Computed values

When monoclinic Bi2SbAs5Te6 (space group Pm) is calculated with DFT-LDA (remark: doubtful: it relaxed to a cell whose proportions differ from the given one's by over 8%), the energy of mixing ΔE_mix (reference states: Bi3As5Te6 and Sb3As5Te6, both in space group Pm) is -1.786 meV/atom.

We ran GGA-PBEsol on monoclinic BiSb2As5Te6 (space group Pm) and found that its energy of mixing ΔE_mix (reference states: Bi3As5Te6 and Sb3As5Te6, both in space group Pm) is 2.365 meV/atom.